Na2ZrSb2Se6 (C2/m) was studied in r²SCAN+rVV10, where its shortest Zr–Se bond length equals 2.70 angstrom, its shortest Sb–Se bond length equals 2.82 angstrom and its shortest Na–Se bond length equals 2.96 angstrom.

Within r2SCAN, monoclinic Ag3 Au1 La4 (Pm) is found to have a density of states at the Fermi level with spin-orbit coupling of 0.65 per eV per atom.

Ca2ScMgO (P4/mmm) was studied in r2SCAN, where its main component Vzz of the EFG tensor at Ca equals -1.15 ×10²¹ V/m², its electric field gradient asymmetry η at the calcium nucleus equals 0.95, its magnitude of the Ca quadrupole coupling constant equals 1.13 MHz, its highest nuclear quadrupole resonance frequency of calcium equals 0.219 MHz, its main component Vzz of the EFG tensor at Sc equals -8.70 ×10²¹ V/m² and its electric field gradient asymmetry η at the scandium nucleus equals 0.00.

Within r²SCAN shifted to the HSE06 gap + spin-orbit coupling, tetragonal Al1 Ge1 Re1 (I4mm) is found to have a computed offset of the absorption onset above the band gap of 0.44 eV, a direct absorption onset at α = 10 μm⁻¹ of 1.98 eV, a 589 nm absorption coefficient due to k-conserving transitions of 11 per μm and an ideal solar cell efficiency for a 0.5 μm thick absorber with direct absorption only of 9.8 %.

CaSnSe3 (R-3) was studied in r²SCAN+rVV10, where its shortest Sn–Se bond length equals 2.69 angstrom and its shortest Ca–Se bond length equals 2.88 angstrom.

Ca3MgAg4 (P4/mmm) was studied in r2SCAN, where its occupation n_4d per Ag atom equals 9.9 and its centre of gravity of the occupied Ag 4d states with respect to the Fermi energy equals -5.11 eV.

Within r2SCAN, Ca2IrCuGa (Imm2) is found to have a mean atoms-in-molecules (AIM) charge on Ca of 1.33 e, a mean atoms-in-molecules (AIM) charge on Ir of -1.81 e, a mean atoms-in-molecules (AIM) charge on Cu of -0.62 e and a mean atoms-in-molecules (AIM) charge on Ga of -0.24 e.

Within r²SCAN shifted to the HSE06 gap, orthorhombic GaCmO3 (Pnma) is found to have a direct absorption onset at α = 1 μm⁻¹ of 5.34 eV, a computed offset of the absorption onset above the band gap of 0.46 eV, a direct absorption onset at α = 10 μm⁻¹ of 5.72 eV, a 589 nm absorption coefficient due to k-conserving transitions of 0.00 per μm and an ideal solar cell efficiency for a 0.5 μm thick absorber with direct absorption only of 0.0 %.

Within r2SCAN, orthorhombic Ga6 Mg5 Zn1 (Immm) (remark: metallic, and in good metals electrons carry most of the heat) is found to have a B/G ratio of 2.37, a P-wave velocity VP of 4.37 km s⁻¹, a transverse speed of sound of 2.27 km s⁻¹, a Debye velocity of 2.54 km s⁻¹, a ΘD of 289 K and an amorphous limit of the lattice thermal conductivity of 0.72 W/m·K.

C7H15F6N2O2P (P21) was studied in r²SCAN + spin-orbit coupling, where its magnitude of the valence-band spin splitting equals 0.00 meV and its conduction band spin-splitting energy equals 0.00 meV.

monoclinic Mg8 Ni1 Zn2 (C2/m) was studied in r2SCAN, where its ε2 at 0.5 eV excluding the intraband (Drude) term equals 94, its ε2 at 0.75 eV excluding the intraband (Drude) term equals 39, its ε2 at 1 eV excluding the intraband (Drude) term equals 29, its ε2 at 1.25 eV excluding the intraband (Drude) term equals 42, its ε2 at 1.5 eV excluding the intraband (Drude) term equals 46 and its ε2 at 2 eV excluding the intraband (Drude) term equals 23.

Within r2SCAN, orthorhombic Ag2 Y1 (Imma) is found to have an ε2 at 3 eV excluding the intraband (Drude) term of 5.9 and an ε2 at 5 eV excluding the intraband (Drude) term of 5.9.

Within r²SCAN+U, cubic F6 U1 Y1 (Fm-3m) is found to have an E_above_hull of 154 meV/atom and a mass per unit volume of 3.99 g/cm3.

tetragonal Al1 Co2 Ta1 (P4/mmm) was studied in r2SCAN, where its main component Vzz of the EFG tensor at Co equals -2.47 ×10²¹ V/m², its electric field gradient asymmetry η at the cobalt nucleus equals 0.00, its magnitude of the Co quadrupole coupling constant equals 25.1 MHz, its highest nuclear quadrupole resonance frequency of cobalt equals 5.37 MHz, its main component Vzz of the EFG tensor at Ta equals 9.44 ×10²¹ V/m² and its electric field gradient asymmetry η at the tantalum nucleus equals 0.00.

tetragonal Ir2 Nb2 Y1 (I4/mmm) was studied in r2SCAN, where its wavelength of the reflectance dip equals 690 nm and its reflectance R(λ_dip) equals 45 %.

tetragonal Ag2 In1 Mg5 (I4/mcm) was studied in r2SCAN, where its maximum ρλ over the transport axes equals 17.3 ×10⁻¹⁶ Ω m².